When an O vacancy near the interface between amorphous HfO$_{2}$ and monolayer WSe$_{2}$, HfO$_{2}$ on top (distance to interface 2 = 3.5 Å, in a-HfO$_{2}$, Hf coordination number 4) is calculated with TASK (remark: one site in one model; one charge is only metastable; a lower structure may be missing; the same calculation in HSE06 missed its lab check), the ε(+2/0) − E$_{VBM}$ (monolayer WSe$_{2}$) is 1.99 eV.